First-principles data

Formula & Symmetry & Case & Theory & Remark & Defect formation energy [eV] \\
\hline
Hf5ZnSb3 & P63/mcm & neutral Zn interstitial, 36-atom cell, from the pure elements & r2SCAN & - & 4.4 \\
Pd7Ta & C2/m, monoclinic & neutral vacant palladium site (next to 12 Pd), 32-atom cell, Pd-rich & MACE-MPA-0 (machine-learned potential) & - & 1.3 \\
BaSbGaS4 & P21/m, monoclinic & neutral vacant sulfur site (site 2 of 3), 28-atom cell, from the pure elements & r2SCAN & doubtful: it includes the strain energy of another functional's geometry & 2.0 \\
InTi2N & R3m, rhombohedral & neutral boron at an interstitial site, 28-atom cell, from the pure elements & LDA & doubtful: it includes the strain energy of another functional's geometry & 1.7 \\
AgIrZrSc & F-43m, cubic & neutral vacant iridium site, 32-atom cell, from the pure elements & PBEsol & - & 2.9 \\
GaIr4Sc5 & P4/mmm, tetragonal & neutral scandium-on-iridium antisite defect (site 1 of 2), 40-atom cell, from the pure elements & r2SCAN & doubtful: it includes the strain energy of another functional's geometry & 2.9 \\
AgIrRu6 & P4/mmm, tetragonal & neutral iridium-on-silver antisite defect, 32-atom cell, from the pure elements & r²SCAN+SOC & doubtful: it includes the strain energy of another functional's geometry & -2.4 \\
Pt3AgZn2 & P4/mmm & neutral Ag vacancy, 24-atom cell, from the pure elements & PET-OMat-S (machine-learned potential) & - & 1.3 \\
AuRhMg2 & Fm-3m, cubic & neutral rhodium-on-magnesium antisite defect, 32-atom cell, from the pure elements & r²SCAN+SOC & doubtful: it includes the strain energy of another functional's geometry & 1.8 \\
SnGe7 & R3, rhombohedral & neutral vacant germanium site (site 2 of 3), 32-atom cell, Ge-rich & SevenNet-l3i5 (machine-learned potential) & - & 0.8 \\
ZnHg3MgTe5 & Cm, monoclinic & neutral vacant tellurium site (site 4 of 5), 30-atom cell, from the pure elements & r2SCAN & - & 3.8 \\
MgHg3Te4 & Pmn21 & neutral Mg vacancy, 32-atom cell, from the pure elements & PET-OMat-S (machine-learned potential) & - & 2.7 \\
ZnSrOTe & P63mc, hexagonal & neutral vacant strontium site, 32-atom cell, from the pure elements & HSE06 & doubtful: it includes the strain energy of another functional's geometry & 7.7 \\
Mg3Cd3Zn2S8 & P-4 & neutral Zn interstitial, 32-atom cell, from the pure elements & PBEsol & - & 2.5 \\
SnPt5P & P4/mmm, tetragonal & neutral vacant platinum site (11-fold site), 28-atom cell, from the pure elements & r2SCAN & - & 0.5 \\
Al3Cu2Co & P3m1, trigonal & neutral cobalt-on-aluminum antisite defect (next to 9 Al and 3 Co), 54-atom cell, from the pure elements & PBEsol & - & -0.1 \\